Calculated properties

With LDA+U, we obtain for trirutile Cr2TeO6 (remark: not the ground state) a net moment of 0.7 μB/atom.

Calculations on Zr3Si3N8 (R-3m) (on the lattice of Ge3Si3N8) with GGA-PBEsol yield a hole mass (harmonic mean over directions) of 0.535 m_e.

Calculations on Ga6N5P (Cm) (+3% uniaxial strain along [010]) with MACE-MPA-0 (machine-learned potential) yield an energy relative to the unstrained cell of 6.235 meV/atom and a uniaxial stress, positive in tension of 5.018 GPa.

With GGA-PBE, we obtain for Hf4CN2 (I4/mmm) (on the lattice of Nb4CN2) a density of states within about 0.2 eV of the Fermi level of 0.473 states/eV per atom.